Calculated properties

## NiO2, two-dimensional (2D) nanosheet, two layers, parallel, O over Ni
HISS results
electron affinity: 6.9 eV